Calculated properties

compound  method  remark  migration barrier of the pair of substitutional Sn and a vacancy on Ru sites (along [0001]) [eV]  migration barrier of the pair of substitutional Sn and a vacancy on Ru sites (along [4-510]) [eV]  migration barrier of the Sn interstitial or interstitialcy (along [0001]) [eV]  migration barrier of the Sn interstitial or interstitialcy (along [4-510]) [eV]
Sn diffusion along the Σ7 (21-30)[0001] symmetric tilt grain boundary in hcp Ru  r²SCAN  this method missed its lab check  2.46  3.38  1.97  3.28